{"formula": "Si5Ge4Sn", "sg": "R3m", "case": "Sb substituting for Ge (next to 4 Si), 8.33% Sb", "xc": "r²SCAN+rVV10", "D(E) averaged from about 0.4 eV below to about 0.4 eV above E_F [states/eV per atom]": 0.164}
{"formula": "CuFeY₃", "sg": "P6₃/m, no. 176", "xc": "DFT (PBE)", "D(E) averaged from about 0.4 eV below to about 0.4 eV above E_F [states/eV per atom]": 1.072, "spin polarization near the Fermi level [%]": -10.41, "max. atomic spin moment m_s [μB]": 0.746}